DFT results

NH2/NH-terminated β-Si3N4(0001) (6.0 and 6.0 nm⁻², respectively), reaction N-H* + SnMe(NMe2)3 → N-SnMe(NMe2)2* + HNMe2 (first ligand exchange), slab area 1.50 nm² per cell by RPBE//r2SCAN+rVV10 (remark: not checked against measurements) → pre-reaction adsorption energy (negative = energetically favorable) 0.34 eV, reaction energy after byproduct desorption, relative to the separated reactants 0.23 eV, overall reaction energy at the most favourable site found (isolated reactants → isolated products) 0.09 eV, relative energy of the adsorbed product state before desorption (separated reactants = 0) 0.37 eV, gaseous product desorption energy -0.14 eV
otherwise H-passivated Si(001)-(2×1) surface, band of the C-Si stretch of SiH3 bonded to C (mixed with the symmetric Si-C stretch of C bonded to four Si; one mode per cell) at the reacting site after the step Si2H6(g) → SiH3* + SiH3* (at the two atoms of one dimer (bare Si and bare C)), supercell cross-section 2.4 nm² by DFT-PBEsol (remark: not checked against measurements; the product may have lower forms) → IR band intensity per simulation cell (electric field along the surface normal) 17 km/mol